| Crystal | Space group | Case | Theory | Remark | Result |
|---|---|---|---|---|---|
| monoclinic Cu2SiS3 | - | +1.5% isotropic strain within the (001) plane | DFT (r2SCAN) | - | distance from silicon to the furthest atom in its first coordination sphere 2.242 Å; strain along the (001) plane normal -0.961 % |
| SiSSe | Cmmm | at 2 GPa | rev-vdW-DF2 | - | distance from silicon to the furthest atom in its first coordination sphere 2.300 Å; change in cell volume -8.749 % |
| ordered Ge0.125Si0.875 | Pmm2, no. 25 | +1% strain applied along the [001] axis | DFT (r2SCAN) | - | distance from silicon to the furthest atom in its first coordination sphere 2.402 Å; mean lateral strain ε_lat -0.260 % |
| Si3C | C2/m | +1.5% biaxial strain in the (001) plane, other dimensions held | DFT-PBEsol | doubtful | distance from silicon to the furthest atom in its first coordination sphere 2.563 Å |
| HP1-SiS2 | P2_1/c, no. 14 | +1.6% strain applied along the [010] axis | HSE06+D3 | - | distance from silicon to the furthest atom in its first coordination sphere 2.133 Å |
| wurtz-stannite Ag2CdSiS4 | - | -2.4% isotropic strain within the (010) plane | DFT (r2SCAN) | - | distance from silicon to the furthest atom in its first coordination sphere 2.137 Å; strain along the (010) plane normal 2.946 % |
| BaAg2SiS2Te2 | C2 | +0.8% biaxial strain in the (001) plane | hybrid DFT (HSE06) | - | distance from silicon to the furthest atom in its first coordination sphere 2.115 Å; strain along the (001) plane normal -0.460 % |
| Ti2Rh4SiGe | Cmmm, no. 65 | +0.75% isotropic strain within the (001) plane | DFT-PBEsol | - | distance from silicon to the furthest atom in its first coordination sphere 2.794 Å; strain along the (001) plane normal -0.424 % |
| Si2CGe | Pmn2_1, no. 31 | +2.4% strain applied along the [010] axis | DFT (r2SCAN) | - | distance from silicon to the furthest atom in its first coordination sphere 1.995 Å; mean lateral strain ε_lat -0.938 % |
| CaLaNi2Si4 (calcium lanthanum nickel silicide) | Amm2, no. 38 | +3% isotropic strain within the (100) plane | DFT (r2SCAN) | - | distance from silicon to the furthest atom in its first coordination sphere 2.475 Å; strain along the (100) plane normal -1.807 % |
| Y2AlSi2 (yttrium aluminum silicide) | Immm, no. 71 | - | DFT (r2SCAN) | - | distance from silicon to the furthest atom in its first coordination sphere 2.625 Å |
| C54 TiSi2 | Fddd | +1.2% uniaxial strain along [100] | DFT (r2SCAN) | - | distance from silicon to the furthest atom in its first coordination sphere 2.812 Å; mean lateral strain ε_lat -0.147 % |